- V2Fe3S4 [Cm]: MS1 (remark: doubtful) magnetic moment per atom 0.45 μB per atom
- MnPd3Pt2 [C2]: r2SCAN+rVV10 (remark: not the ground state) magnetic moment per atom 0.88 μB per atom
- Fe4Pd4Ni [I4/mmm]: DFT-PBEsol magnetic moment per atom 1.48 μB per atom
- CuMoO4-III [P-1]: DFT (LDA) (remark: not the ground state) magnetic moment per atom 0.17 μB per atom
- Cr2Rh3Pt4(100) [C2/m], 8.1 Å thick: TM (remark: not the ground state; doubtful) magnetic moment per atom 0.41 μB per atom
- V2SnO6 [P-31m], (11-20) surface, 9.7 Å film: DFT-PBEsol magnetic moment per atom 0.11 μB per atom
- KGdPdO3 [C2/m], (100) surface, 18.8 Å film: HSEsol magnetic moment per atom 1.17 μB per atom
- CuNiV2O7 [Cc]: DFT-r2SCAN (remark: doubtful: two programs disagree under PBEsol) magnetic moment per atom 0.27 μB per atom
- RuCoAl [Cmcm]: DFT-PBEsol magnetic moment per atom 0.64 μB per atom
- K2UBr6 [Fm-3m]: DFT-r2SCAN magnetic moment per atom 0.22 μB per atom
- RhCo3Pt2(10-10) [P-3m1], 9.2 Å thick: DFT-PBEsol magnetic moment per atom 1.18 μB per atom
- Co2NiCu [I-4m2]: DFT-r2SCAN magnetic moment per atom 1.09 μB per atom